Task: estimate the QSGW with the vertex result for 2H-MoSe2 [P63/mmc].
Answer: band gap by QSGW with the vertex 1.34 eV and least direct gap by QSGW with the vertex 1.70 eV
Measurements on MoSe2 (P63/mmc) find a band gap of 1.1 eV (layer-type) and a smallest direct gap of 1.42 eV (bulk).

Task: estimate the DFT-r2SCAN result for the (331) facet of Rh2FeSc [Fm-3m].
Answer: surface energy 1.95 J/m²

Task: estimate the DFT-PBEsol result for the (23-1) facet of AlThLa5Ge5 [P21/m].
Answer: work function 3.30 eV

Q: What does RPBE give for the (0001) facet of OsPd2Te6 [P-31m] (remark: on (0001), next to Te)?
A: The barrier to splitting gaseous H2 in RPBE is 1.21 eV, the transition-state energy for splitting H2 in RPBE is 1.21 eV and the energy of H2's fragments side by side in RPBE is 1.07 eV.

Q: What does DFT-r2SCAN give for the (110) surface of CoNiB2 [P21/m] (no spin)?
A: The surface energy is 2.34 J/m².

Task: estimate the G0W0 with spin-orbit coupling result for Ca2MgCdS4 [P2/m].
Answer: calculated band gap 4.38 eV

Task: estimate the DFT-r2SCAN result for Hf2TiO6 [P21/c].
Answer: depth of the self-trapped electron's level 1.64 eV, electron self-trapping energy 0.74 eV and self-trapping energy of an electron on a metal or metalloid 0.74 eV

Task: estimate the DFT-r2SCAN result for Ir8Ta2Si [P4/mmm].
Answer: density 19.63 g/cm³, cohesive energy 7.74 eV/atom and states at Fermi level 0.511 per eV per atom

Task: estimate the r²SCAN+rVV10 result for Ca2C3 [Pa-3].
Answer: volume 16.4 Å³ per atom

Q: What does DFT-r2SCAN give for ZnMg2B30C6N24 [P-3]?
A: The volume is 9.4 Å³ per atom.

Task: estimate the DFT-HSE06 result for Ga3P6N13 [R3m].
Answer: calculated least direct gap 4.88 eV and calculated band gap with spin-orbit coupling 4.87 eV

Task: estimate the DFT-r2SCAN result for AlGaZnNi3 [P4mm].
Answer: volume 11.8 Å³ per atom

Q: What does DFT-r2SCAN give for the (100) facet of NiFeP6 [Pna21] (no spin)?
A: The surface energy is 0.91 J/m².

Q: What does DFT-r2SCAN give for Sn2CoGe [Cmce]?
A: The net moment is 0.00 μB per atom.

Q: What does r²SCAN+rVV10 give for CaBi2Te4 [R-3m] (no spin)?
A: The energy of formation is -0.72 eV per atom.

Task: estimate the DFT-HSE06 result for SrLiNaGeO4 [I-4].
Answer: energy of formation -2.20 eV per atom